First-principles data

Q: What does r²SCAN+rVV10 give for tungsten(110) [Im-3m]/titanium monosilicide (110) [Pnma], fit 2?
A: The work of separation is 4.05 J/m², the shortest distance across is 2.35 Å and the contact potential is 0.941 eV.

Task: estimate the r²SCAN with HSE06 band edges result for titanium on top of beryllium telluride (110) (remark: this method failed a lab check: a barrier's change between two contacts on one III–V crystal; this method failed a lab check: a barrier's change between two nitrides or other such compounds on Si or Ge).
Answer: electron barrier 1.36 eV and hole barrier 1.05 eV

Q: What does r²SCAN give for DyCu2Si2 in I4/mmm, no. 139 (remark: 4f moments left out)?
A: The net moment is 0.0 μB/atom.

Q: What does r²SCAN+rVV10 give for Fm-3m CaO(100) on R-3m SrCN2(11-20)?
A: The work of separation is 0.676 J/m², the shortest distance across is 2.49 Å and the interface dipole is 0.000297 eV.